Neutral La on the Al site (site 1 of 3) in La2AgCu3Al4 (space group P-4m2) (simulation box of 30 atoms) was studied in MS-B86bl, where its density of states within about 0.4 eV of the Fermi level equals 0.607 states/eV per atom.